compound	space group	system	functional	mean separation of the defect's silicon atom from 4 neighbouring silicon atoms [Å]
4H-silicon carbide	P6<sub>3</sub>mc	Si-vacancy pair (Si<sub>C</sub>–V<sub>C</sub>), 4H structure, charge state 0, defect point group C1	PBEsol at r2SCAN's lattice	2.197